First-principles data

| Compound | System | Theory | Remark | Vacuum level on the side the polarization points toward minus that on the opposite side [eV] |
|---|---|---|---|---|
| a free-standing (111) film of 5 cation layers cut from polar orthorhombic (Pca21) HfO2 | polar axis c, with 1 × (Cl⁻ added on the positive face and H⁺ added on the negative face) per 45 Å² cell | LDA on r²SCAN+rVV10 geometries | not checked against measurements; sensitive to the arrangement of H | 1.31 |
| a free-standing (001) film of 6 cation layers cut from polar orthorhombic (Pca21) ZrO2 | polar axis c, with 1 × (O replaced by N on the positive face and H⁺ added on the negative face) per 27 Å² cell | HSE06 on r²SCAN+rVV10 geometries | not checked against measurements; sensitive to the arrangement of H | 1.49 |